compound & symmetry & system & method & remark & result & experiment \\
\hline
palladium bismuth selenide (PdBiSe) & P3m1 & - & r²SCAN & - & lattice constant a 4.023 Å; lattice constant c 4.940 Å & - \\
Cd$_{16}$PS$_{11}$Te$_{4}$ & I-4m2 & - & r²SCAN & - & lattice constant a 8.505 Å; lattice constant c 24.43 Å & - \\
SrBeF$_{4}$ (strontium fluoroberyllate) & P2$_{1}$/c & - & HSE & - & lattice constant a 5.421 Å; lattice constant b 8.201 Å; lattice constant c 8.605 Å & - \\
intermetallic ZrRhPdAl & I-4m2 & - & r²SCAN & - & lattice constant a 4.176 Å; lattice constant c 7.335 Å; density 8.505 g/cm³; mean distance to the nearest neighbour 2.779 Å; shortest distance between two atoms 2.779 Å & - \\
barium tantalum oxide (Ba$_{3}$Ta$_{2}$O$_{8}$) & R-3m & Ta-site W, 1 in 4 & r²SCAN & - & lattice constant a 6.056 Å; lattice constant c 21.38 Å; mean distance from the doped site to its 4 nearest neighbours 1.840 Å; change in volume per atom -0.387 % & - \\
rhombohedral Sb & R-3m & - & r²SCAN & - & lattice constant a 4.343 Å; lattice constant c 11.62 Å; density 6.389 g/cm³; mean distance to the nearest neighbour 2.926 Å; mean distance from Sb to its 6 nearest neighbours 3.187 Å & a = 4.31, c = 11.25 Å (rhombohedral), density = 6.697 g/cm³ (α (rhombohedral), 299 K) \\
In4S3Se2Te & Cm & As substituting for Se (site 1 of 2), 1 in 6 & r²SCAN+D3(BJ) & - & lattice constant a 6.942 Å; lattice constant b 3.861 Å; lattice constant c 18.83 Å; mean distance from the doped site to its 3 nearest neighbours 2.693 Å; change in volume per atom -1.804 % & - \\
Nb8N & P42/mnm & - & r²SCAN & - & lattice constant a 9.603 Å; lattice constant c 3.263 Å & - \\
2H-molybdenum diselenide & P6$_{3}$/mmc & Mo-site Ca, 25% Ca & r²SCAN+D3(BJ) & - & lattice constant a 3.333 Å; lattice constant c 13.50 Å; mean distance from the doped site to its 6 nearest neighbours 2.873 Å; change in volume per atom 5.691 % & - \\
gold aluminum sulfide (AuAlS$_{2}$) & C2/c & - & r²SCAN & - & lattice constant a 14.51 Å; lattice constant b 3.554 Å; lattice constant c 6.157 Å; β of the conventional cell 107.2 ° & - \\
Y2BiO2 & I4/mmm & N substituting for O, 1 in 10 & r²SCAN & - & lattice constant a 3.870 Å; lattice constant c 13.80 Å; mean distance from the doped site to its 4 nearest neighbours 2.175 Å; change in volume per atom 2.366 % & - \\
intermetallic Pd$_{2}$AuIn & P4/mmm & Au-site Cd, 1 in 8 & r²SCAN & - & lattice constant a 4.161 Å; lattice constant c 3.851 Å; mean distance from the doped site to its 12 nearest neighbours 2.879 Å; change in volume per atom 0.315 % & - \\
ordered Rb$_{0.8}$K$_{0.2}$F & I4/m & Rb-site Sr, 1 in 12 & r²SCAN & - & lattice constant a 8.890 Å; lattice constant c 5.611 Å; mean distance from the doped site to its 6 nearest neighbours 2.453 Å; change in volume per atom 2.308 % & - \\
ordered In$_{0.6}$Ga$_{0.4}$As$_{0.4}$Sb$_{0.6}$ & Imm2 & - & r²SCAN & - & lattice constant a 4.392 Å; lattice constant b 4.395 Å; lattice constant c 31.05 Å & - \\
AlN (aluminum nitride) & P4$_{2}$/mnm & Al-site Sc, 1 in 32 & HSE & - & lattice constant a 5.297 Å; lattice constant c 3.111 Å; mean distance from the doped site to its 4 nearest neighbours 2.047 Å; change in volume per atom 1.045 % & - \\
ordered Hf$_{0.6}$Zr$_{0.4}$S$_{1.6}$Te$_{0.4}$ & Cm & - & HSE06+D3 & - & lattice constant a 31.89 Å; lattice constant b 3.704 Å; lattice constant c 6.373 Å; density 5.428 g/cm³; mean distance to the nearest neighbour 2.572 Å; β of the conventional cell 91.87 ° & - \\
intermetallic CoIn$_{4}$ & Pm-3m & - & r²SCAN & - & lattice constant a 4.953 Å; density 7.082 g/cm³; mean distance to the nearest neighbour 2.682 Å; mean distance from In to its 2 nearest neighbours 2.733 Å & - \\
intermetallic Ca$_{3}$Pd$_{2}$Ag$_{7}$ & R-3m & Pd-site Co, 16.7% Co & r²SCAN & doubtful: the cells may be in different spin or electronic states, so their differences needn't come from the stated change & lattice constant a 5.558 Å; lattice constant c 27.61 Å; mean distance from the doped site to its 6 nearest neighbours 2.756 Å; change in volume per atom 0.065 % & - \\
zirconium platinum selenide (Zr$_{2}$Pt$_{3}$Se$_{10}$) & P-3m1 & - & r²SCAN+D3(BJ) & - & lattice constant a 3.738 Å; lattice constant c 28.31 Å & - \\
Al6C3N2 & R-3m & F substituting for N, 1 in 8 & r²SCAN & - & lattice constant a 3.278 Å; lattice constant c 40.04 Å; change in volume per atom 1.100 % & - \\
intermetallic Mn$_{2}$Fe$_{2}$Co$_{3}$Ni$_{9}$ & Pmm2 & Ni-site Pd (site 9 of 9), 5.56% Pd & GGA-PBEsol & - & lattice constant a 3.508 Å; lattice constant b 3.542 Å; lattice constant c 13.90 Å; mean distance from the doped site to its 12 nearest neighbours 2.518 Å; change in volume per atom 1.568 % & - \\
ordered TaW$_{0.5}$Mo$_{0.5}$Co$_{4}$ & P3m1 & Ta-site Nb (next to 12 Co, 3 Ta and 1 W), 1 in 6 & r²SCAN & - & lattice constant a 4.738 Å; lattice constant c 7.760 Å; mean distance from the doped site to its 16 nearest neighbours 2.827 Å; change in volume per atom 0.093 % & - \\
ordered Cd$_{0.5}$Zn$_{0.5}$S & Pm & S-site Se (site 4 of 8), 1 in 16 & GGA-PBEsol & - & lattice constant a 6.876 Å; lattice constant b 3.947 Å; lattice constant c 13.23 Å; mean distance from the doped site to its 4 nearest neighbours 2.551 Å; change in volume per atom 0.866 % & - \\
zirconium copper nitride (Zr$_{4}$CuN$_{2}$) & P2$_{1}$/m & - & r²SCAN & - & lattice constant a 3.317 Å; lattice constant b 11.66 Å; lattice constant c 5.778 Å & - \\
barium scandium oxide (BaSc$_{2}$O$_{4}$) & Cmcm & O-site S (next to 3 Sc), 1 in 24 & r²SCAN & - & lattice constant a 3.323 Å; lattice constant b 10.82 Å; lattice constant c 10.95 Å; mean distance from the doped site to its 3 nearest neighbours 2.434 Å; change in volume per atom 4.241 % & - \\
ordered Mg$_{0.2}$Cd$_{0.4}$Zn$_{0.4}$O & I-4m2 & Zn-site Hg, 1 in 10 & r²SCAN & - & lattice constant a 3.358 Å; lattice constant c 24.20 Å; mean distance from the doped site to its 4 nearest neighbours 2.257 Å; change in volume per atom 1.571 % & - \\
intermetallic Ru$_{5}$Pt & P-62m & - & r²SCAN & - & lattice constant a 4.706 Å; lattice constant c 4.305 Å & - \\
intermetallic CaCuSn & P4/nmm & Cu-site Mn, 1 in 8 & r²SCAN & - & lattice constant a 4.490 Å; lattice constant c 6.987 Å; mean distance from the doped site to its 4 nearest neighbours 2.738 Å; change in volume per atom 1.153 % & - \\
La$_{6}$As$_{2}$P$_{3}$S & P-1 & P-site Se (site 2 of 2), 1 in 9 & r²SCAN & - & lattice constant a 4.305 Å; lattice constant b 8.611 Å; lattice constant c 9.622 Å; mean distance from the doped site to its 6 nearest neighbours 3.093 Å; change in volume per atom 0.089 % & - \\
ordered Sn$_{0.25}$Ge$_{0.75}$ & P-6m2 & Ge-site Ga (site 4 of 6), 1 in 36 & r²SCAN & - & lattice constant a 4.166 Å; lattice constant c 27.48 Å; mean distance from the doped site to its 4 nearest neighbours 2.580 Å; change in volume per atom -0.121 % & - \\
vanadium carbide (V$_{3}$C) & Pnma & - & r²SCAN & - & lattice constant a 5.466 Å; lattice constant b 6.581 Å; lattice constant c 4.842 Å; density 6.286 g/cm³; mean distance to the nearest neighbour 2.127 Å; shortest distance between two atoms 2.090 Å & - \\
intermetallic V$_{9}$Mo & C2/m & - & r²SCAN & - & lattice constant a 12.37 Å; lattice constant b 4.243 Å; lattice constant c 5.182 Å; density 6.837 g/cm³; mean distance to the nearest neighbour 2.553 Å; β of the conventional cell 97.95 ° & - \\